DFT results

crystal; symmetry; system; method; remark; result
Bi₂O₂S; Pnnm; -; DFT-HSE06; -; calculated Eg^dir 2.04 eV
AgPd₅Gd₂; P4/mmm; -; DFT-r2SCAN; -; "maximum local magnetic moment 7.04 Bohr magnetons; saturation magnetic polarisation Js 0.00 T; spin polarization ratio at the Fermi energy (absolute value) 0.0 %"
Ti6PdSb; Fm-3m; -; DFT-r2SCAN; -; volume 17 Å^3/atom
ordered KMg₀.₅Cd₀.₅Br₃; P2₁/m; -; G0W0 from r2SCAN, before the exciton; -; calculated G0W0 band gap without excitonic effects 5.43 eV
NbCsN₂; I4̄2d; -; r2SCAN+rVV10; -; "crystal density 5.06 g/cc; energy above the lowest-energy combination of other phases -226 meV per atom; atomisation energy per atom 5.34 eV atom⁻¹"
Na3LiO2; P42/mnm; -; DFT-r2SCAN; -; net magnetization 0.0 μB/atom
Ga₃FeO₆; Pm; -; DFT-r2SCAN; -; volume 11 Å^3/atom
Mg₂KN₂; C2/m; -; DFT-r2SCAN; -; volume 15 Å^3/atom
Fe2SiP; Pmn21; -; DFT-r2SCAN; -; "crystal density 6.13 g/cc; energy above the lowest-energy combination of other phases 50 meV per atom; atomisation energy per atom 4.66 eV atom⁻¹; density of states at the Fermi energy 0.39 per eV per atom"
Rb2CaCrF6; I41md; -; r2SCAN+U; -; "maximum local magnetic moment 3.11 Bohr magnetons; saturation magnetic polarisation Js 0.28 T; magnetic energy difference ΔE = E_other − EFM (lowest-energy other order) 7.8 meV per magnetic atom"
MoGdBaO₄; Cmcm; -; DFT-r2SCAN; -; net magnetization 0.0 μB/atom
CuCs₄O₃; Cmcm; -; DFT-r2SCAN; -; formation energy per atom -1.0 eV atom⁻¹
Cr₃Mn₂O₁₀; P4₂/mnm; -; r2SCAN+U; -; "crystal density 5.03 g/cc; energy above the lowest-energy combination of other phases 9 meV per atom; density of states at the Fermi energy 0.04 per eV per atom"
CuLa₂TlO₆; P2₁/c; -; DFT-r2SCAN; -; "crystal density 7.91 g/cc; atomisation energy per atom 5.27 eV atom⁻¹"
Co₂CsAs₂; I4/mmm; compare: mixture; PBE against the same mixture; -; formation energy from competing phases (GGA-PBE) -109 meV per atom
LiGaF4; C2221; -; DFT-PBE; -; net magnetization 0.0 μB/atom
K2CuF4; I4/mmm; -; r2SCAN+rVV10; the magnetic order is undecided; "maximum local magnetic moment 0.77 Bohr magnetons; saturation magnetic polarisation Js 0.11 T; magnetic energy difference ΔE = E_other − EFM (lowest-energy other order) 0.0 meV per magnetic atom"
Nb₂Ta₄Si₂B; Amm2; -; DFT-PBE; -; volume 16 Å^3/atom
AlMnSb₂O₆; P1̄; -; r2SCAN+rVV10; -; volume 14 Å^3/atom
K₂CsAs₇; Cc; -; DFT-HSE06; -; calculated band-gap energy 2.3 eV
RuZr₄; I4/m; -; DFT-r2SCAN; -; formation energy per atom -0.3 eV atom⁻¹
Pb₃Rh₃Cs; R3̄m; -; DFT-r2SCAN; -; volume 30 Å^3/atom
Mn(BF4)F; I-4; -; r2SCAN+U; -; formation energy per atom -3.0 eV atom⁻¹
LiLu₂O₄H; R3m; -; PBE0; -; formation energy per atom -2.8 eV atom⁻¹